When the initial uptake of MoOCl4 after the inhibitor (dimethylamino)trimethylsilane (100 Pa; a layer with a one-molecule gap in each cell wherever it stays) on bare Mo(110) vs. a-SiO2 (4.1 OH/nm²) (gas-phase precursor at a pressure of 10 Pa) is calculated with transition-state theory on r2SCAN+rVV10 (no better than guessing on published processes) (remark: this method missed its lab check on sticking probabilities; first steps on ideal surfaces, not a film's selectivity; one patch of a glass that a learned potential made; the slab has a lower form; this approach missed its lab check on selectivity; uptake on Mo(110) may be too high), the log10 uptake rate on Mo(110) minus log10 uptake rate on SiO2 at 250 °C is 7.3.